[r2SCAN+rVV10] tetragonal (P42/nmc) Hf0.5Zr0.5O2 with Ba on 6.25% of the cation sites and W on 6.25% of the cation sites, stress-free, one quasi-random Hf14Zr14Ba2W2O64 cell (remark: this method missed its lab check; the tetragonal cell is distorted, and is tetragonal only on average): mean static k value at fixed strain = 38.1, lowest principal static dielectric constant at constant strain = 24.3, middle principal static relative permittivity at fixed strain = 37.4, largest principal static dielectric constant at fixed strain = 52.8